DFT results

Formula	System	Method	Remark	Result
extra O atom at an interstitial site near the amorphous Al2O3/amorphous InGa3Zn2O8 interface	6.9 Å into the amorphous InGa3Zn2O8 from interface 2, bonded to 2 O at charge +2, bonded to 1 Ga + 2 In at charge -2	TASK	one site in one model; a metastable level in HSE06; includes a wider rearrangement of the stack; the defect moves or rebonds away from this site; not converged with the cell's size; its depth differs with its charge; the same calculation in HSE06 missed its lab check	ε(0/-1) − E_VBM, a-InGa3Zn2O8 0.32 eV; ε(-1/-2) − E_VBM, a-InGa3Zn2O8 0.49 eV
extra O atom at an interstitial site near the amorphous HfO2/amorphous InGa3Zn2O8 interface	2.5 Å into the amorphous HfO2 from interface 1, bonded to 2 Hf + 1 O at charge +2, bonded to 3 Hf + 1 Zn at charge -2	HISS	one site in one model; a metastable level in HSE06; includes a wider rearrangement of the stack; the defect moves or rebonds away from this site; the same calculation in HSE06 missed its lab check	ε(-1/-2) − E_VBM, a-InGa3Zn2O8 2.47 eV